DFT results

| Compound | Space group | Case | Theory | Result |
|---|---|---|---|---|
| K2SrZn2S4 | C2/m | Se replacing S (3-fold site), substitution level 1/24 | hybrid DFT (HSE06) | calculated max. energy gap near EF 3.177 eV; calculated energy gap between occupied and unoccupied states 3.177 eV |
| Sc6IrO12 | R-3 | neutral H interstitial, supercell size: 38 atoms | PBE0 | calculated max. energy gap near EF 2.296 eV; calculated energy gap between occupied and unoccupied states 2.058 eV; total magnetic moment per cell 5 μB; largest atomic spin magnetic moment 1.420 μB |